compound, space group, method, remark, result
Sr2Zn7F18, P-1, r2SCAN meta-GGA, -, convex hull distance ΔE_hull 21 meV atom⁻¹; cohesive energy of the solid 4.04 eV per atom; crystal density 4.97 g cm⁻³
Sn4CuNi2, R-3m, r2SCAN meta-GGA, "metallic, and in good metals electrons carry most of the heat", bulk/shear modulus ratio 2.08; compressional wave velocity 4.45 km/s; transverse elastic wave velocity vt 2.41 km/s; Debye sound velocity vD 2.69 km/s; Debye temperature 302 K; minimum lattice thermal conductivity κ_min 0.73 W/mK
SnAg2BaF8, P2/m, r²SCAN+SOC, -, r2SCAN band gap with spin-orbit coupling 1.93 eV
CaNiGa5, P4/mmm, r2SCAN meta-GGA, -, ε′(633 nm) -9.9; Im(ε) at 633 nm 29
CsAgBrF, P63mc, r²SCAN+rVV10, -, convex hull distance ΔE_hull 44 meV atom⁻¹; cohesive energy of the solid 3.21 eV per atom; crystal density 4.80 g cm⁻³
Ba2Si3, Cmcm, r2SCAN meta-GGA, -, Ba 5d PDOS at EF (states/eV/Ba atom) 0.46; Si 3p PDOS at EF (states/eV/Si atom) 0.21
Ta2Hf3Ge3, P6_3/mcm, r2SCAN meta-GGA, -, shortest Hf–Ge bond length 2.70 Å; nearest-neighbour Ta–Ta distance 2.70 Å
ZnCu7Si2, I4/mmm, r2SCAN meta-GGA, -, copper 3d occupation number per atom 9.7; Cu 3d-band center vs. EF (occupied states) -3.47 eV; zinc 3d occupation number per atom 10; Zn 3d-band center vs. EF (occupied states) -7.64 eV; silicon 3p occupation number per atom 3.6; Si 3p-band center vs. EF (occupied states) -3.92 eV
Sc8PdIn3, P63mc, r2SCAN meta-GGA, -, indium 5p occupation number per atom 2.9; In 5p-band center vs. EF (occupied states) -2.06 eV
NiBa4SbO8, Cmmm, r²SCAN+U, -, hole eff. mass (a direction) 1.9 m₀; hole effective mass along the c axis 2.9 m₀; hole effective mass along the b axis 14 m₀
V2RbBr6, C2/m, HSE06 hybrid DFT, -, calculated Eg (direct) 1.14 eV
Zn7CuBa2, P-4m2, r2SCAN meta-GGA, -, Vzz(Ba) -4.21 ×10²¹ V/m²; electric field gradient asymmetry η at the barium nucleus 0.15; magnitude of CQ(Ba) 24.0 MHz; highest nuclear quadrupole resonance frequency of barium 12.0 MHz; Vzz(Cu) 3.67 ×10²¹ V/m²; electric field gradient asymmetry η at the copper nucleus 0.00